First-principles data

* Sc2ZrN (space group Immm, No. 71): BEEF-vdW mean atomic volume 18.4 Å³/atom